- ScMg5 (space group C2/m): DFT (r2SCAN) unscreened plasma energy of free electrons 4.70 eV, least unscreened plasma energy over polarisations 4.19 eV, lowest plasmon 11.18 eV, plasmonic quality −ε1/ε2 at 633 nm 0.80, sunlight absorbed by an opaque piece 25 %, daylight through a 10 nm film 20 %
- CoMo<sub>2</sub>Sb<sub>2</sub>O<sub>10</sub> (space group C2/c, monoclinic): r2SCAN+U nearest neighbours (Mo–O) 1.70 Å, nearest neighbours (Sb–O) 1.97 Å, nearest neighbours (Co–O) 2.06 Å
- BaAgAuSiTe<sub>4</sub> (space group C2, monoclinic): r2SCAN+rVV10 hole mass (at 14° from the normal to the bc plane) 0.35 m_e, hole mass (at 14° from c) 0.68 m_e, hole mass (along b) 0.73 m_e
- Y3Mg3PdPt2 (space group P-62m): DFT (r2SCAN) unscreened plasma energy of free electrons 3.45 eV, least unscreened plasma energy over polarisations 2.90 eV, lowest plasmon 12.02 eV, plasmonic quality −ε1/ε2 at 633 nm 0.29, sunlight absorbed by an opaque piece 37 %, daylight through a 10 nm film 29 %